compound	space group	system	functional	result
brezinaite (Cr3S4)	C2/m	-	r2SCAN+DMFT at 600 K with a fixed double counting	relative change in resistivity for a tenfold reduction in the assumed scattering rate 3 %; thermoelectric power factor S²σ of the paramagnetic phase at 600 K from DMFT 0.6 μW/(cm K²); κ$_{el}$ (DMFT, PM phase, T = 600 K) 2.6 W m⁻¹ K⁻¹
monoclinic MnOsGe	C2/m	-	r2SCAN+DMFT at 600 K with a fixed double counting	relative change in resistivity for a tenfold reduction in the assumed scattering rate 6 %; thermoelectric power factor S²σ of the paramagnetic phase at 600 K from DMFT 0.0 μW/(cm K²); κ$_{e}$ (DMFT, 600 K) 11.39 W m⁻¹ K⁻¹
trigonal MnCo$_{3}$Ge$_{2}$	P-3m1	j: 0.2, double counting: fixed, bands: r2scan, kelvin: 600	r2SCAN+DMFT at 600 K with J = 0.2 eV and a fixed double counting	relative change in resistivity for a tenfold reduction in the assumed scattering rate 29 %; κ$_{el}$ (DMFT, PM phase, T = 600 K) 13.6 W m⁻¹ K⁻¹
ErFe6Ge6	P6/mmm	-	r2SCAN+DMFT at 600 K with a fixed double counting	relative change in resistivity for a tenfold reduction in the assumed scattering rate 17 %; κ$_{el}$ (DMFT, PM phase, T = 600 K) 11.4 W m⁻¹ K⁻¹
Heusler Co$_{2}$ZnGe	-	-	r2SCAN+DMFT at 600 K with a fixed double counting	relative change in resistivity for a tenfold reduction in the assumed scattering rate 85 %
Nd3Co13B2	P6/mmm	-	r2SCAN+DMFT at 600 K with a fixed double counting	relative change in resistivity for a tenfold reduction in the assumed scattering rate 28 %; κ$_{el}$ (DMFT, PM phase, T = 600 K) 16.5 W m⁻¹ K⁻¹
Heusler Cu$_{2}$MnIn	-	double counting: following, bands: r2scan, kelvin: 600	r2SCAN+DMFT at 600 K	relative change in resistivity for a tenfold reduction in the assumed scattering rate 15 %; thermoelectric power factor S²σ of the paramagnetic phase at 600 K from DMFT 5.8 μW/(cm K²); κ$_{el}$ (DMFT, PM phase, T = 600 K) 23.4 W m⁻¹ K⁻¹
VMnGa5	Cmmm	-	r2SCAN+DMFT at 600 K with a fixed double counting	relative change in resistivity for a tenfold reduction in the assumed scattering rate 3 %; thermoelectric power factor S²σ of the paramagnetic phase at 600 K from DMFT 0.0 μW/(cm K²); κ$_{el}$ (DMFT, PM phase, T = 600 K) 7.8 W m⁻¹ K⁻¹
monoclinic MnRuGe	C2/m	j: 0.9, double counting: fixed, bands: r2scan, kelvin: 600	r2SCAN+DMFT at 600 K with J = 0.9 eV and a fixed double counting	relative change in resistivity for a tenfold reduction in the assumed scattering rate 7 %; thermoelectric power factor S²σ of the paramagnetic phase at 600 K from DMFT 0.1 μW/(cm K²); κ$_{el}$ (DMFT, PM phase, T = 600 K) 10.0 W m⁻¹ K⁻¹
tetragonal Fe$_{4}$RhGe	P4/mmm	-	r2SCAN+DMFT at 600 K with a fixed double counting	relative change in resistivity for a tenfold reduction in the assumed scattering rate 7 %; thermoelectric power factor S²σ of the paramagnetic phase at 600 K from DMFT 0.2 μW/(cm K²); κ$_{el}$ (DMFT, PM phase, T = 600 K) 13.1 W m⁻¹ K⁻¹
tetragonal Mn$_{2}$Pd$_{3}$	I4/mmm	j: 0.4, double counting: fixed, bands: r2scan, kelvin: 600	r2SCAN+DMFT at 600 K with J = 0.4 eV and a fixed double counting	relative change in resistivity for a tenfold reduction in the assumed scattering rate 3 %; thermoelectric power factor S²σ of the paramagnetic phase at 600 K from DMFT 0.0 μW/(cm K²); κ$_{el}$ (DMFT, PM phase, T = 600 K) 12.4 W m⁻¹ K⁻¹
tetragonal Fe$_{3}$Rh	P4/mmm	-	r2SCAN+DMFT at 600 K with a fixed double counting	relative change in resistivity for a tenfold reduction in the assumed scattering rate 9 %; thermoelectric power factor S²σ of the paramagnetic phase at 600 K from DMFT 0.0 μW/(cm K²); κ$_{el}$ (DMFT, PM phase, T = 600 K) 19.1 W m⁻¹ K⁻¹
Heusler Co$_{2}$ZrSn	-	-	r2SCAN+DMFT at 600 K with a fixed double counting	relative change in resistivity for a tenfold reduction in the assumed scattering rate 24 %; κ$_{el}$ (DMFT, PM phase, T = 600 K) 6.7 W m⁻¹ K⁻¹
Co2NbGa	Fm-3m	-	r2SCAN+DMFT at 600 K with a fixed double counting	relative change in resistivity for a tenfold reduction in the assumed scattering rate 29 %; κ$_{el}$ (DMFT, PM phase, T = 600 K) 9.5 W m⁻¹ K⁻¹
tetragonal NbMn$_{2}$Ni$_{9}$	P4/mmm	-	r2SCAN+DMFT at 600 K with a fixed double counting	relative change in resistivity for a tenfold reduction in the assumed scattering rate 16 %; thermoelectric power factor S²σ of the paramagnetic phase at 600 K from DMFT 2.8 μW/(cm K²); κ$_{el}$ (DMFT, PM phase, T = 600 K) 12.0 W m⁻¹ K⁻¹
tetragonal Sr$_{2}$NdMn$_{2}$O$_{7}$	I4/mmm	-	PBEsol+DMFT at 600 K	relative change in resistivity for a tenfold reduction in the assumed scattering rate 7 %; κ$_{el}$ (DMFT, PM phase, T = 600 K) 1.6 W m⁻¹ K⁻¹; thermoelectric power factor S²σ of the paramagnetic phase at 600 K from DMFT 0.2 μW/(cm K²)
orthorhombic Fe$_{3}$B$_{4}$	Immm	-	r2SCAN+DMFT at 600 K with a fixed double counting	relative change in resistivity for a tenfold reduction in the assumed scattering rate 33 %; κ$_{el}$ (DMFT, PM phase, T = 600 K) 15.6 W m⁻¹ K⁻¹
triclinic Fe$_{13}$Si$_{2}$	P-1	-	r2SCAN+DMFT at 600 K with a fixed double counting	relative change in resistivity for a tenfold reduction in the assumed scattering rate 5 %; thermoelectric power factor S²σ of the paramagnetic phase at 600 K from DMFT 0.3 μW/(cm K²); κ$_{e}$ (DMFT, 600 K) 13.3 W m⁻¹ K⁻¹
tetragonal MnCo$_{5}$Ga$_{4}$	P4/mmm	-	r2SCAN+DMFT at 600 K with a fixed double counting	relative change in resistivity for a tenfold reduction in the assumed scattering rate 45 %; thermoelectric power factor S²σ of the paramagnetic phase at 600 K from DMFT 4.5 μW/(cm K²); κ$_{el}$ (DMFT, PM phase, T = 600 K) 16.2 W m⁻¹ K⁻¹
Ta3Mn2	I4/mmm	double counting: fixed, bands: r2scan, kelvin: 600	r2SCAN+DMFT at 600 K with a fixed double counting	relative change in resistivity for a tenfold reduction in the assumed scattering rate 89 %
Nb$_{6}$Fe$_{7}$ μ phase	-	j: 1.1, double counting: fixed, bands: r2scan, kelvin: 600	r2SCAN+DMFT at 600 K with J = 1.1 eV and a fixed double counting	relative change in resistivity for a tenfold reduction in the assumed scattering rate 13 %; κ$_{el}$ (DMFT, PM phase, T = 600 K) 16.1 W m⁻¹ K⁻¹
tetragonal MnCoGa	I4mm	j: 0.5, double counting: fixed, bands: r2scan, kelvin: 600	r2SCAN+DMFT at 600 K with J = 0.5 eV and a fixed double counting	relative change in resistivity for a tenfold reduction in the assumed scattering rate 18 %; thermoelectric power factor S²σ of the paramagnetic phase at 600 K from DMFT 0.0 μW/(cm K²); κ$_{el}$ (DMFT, PM phase, T = 600 K) 12.7 W m⁻¹ K⁻¹
monoclinic RbMn$_{2}$Te$_{4}$	P2/m	-	r2SCAN+DMFT at 600 K with a fixed double counting	relative change in resistivity for a tenfold reduction in the assumed scattering rate 24 %; κ$_{el}$ (DMFT, PM phase, T = 600 K) 5.1 W m⁻¹ K⁻¹
Mg2MnGa3	Cmcm	-	r2SCAN+DMFT at 600 K with a fixed double counting	relative change in resistivity for a tenfold reduction in the assumed scattering rate 13 %; κ$_{el}$ (DMFT, PM phase, T = 600 K) 8.9 W m⁻¹ K⁻¹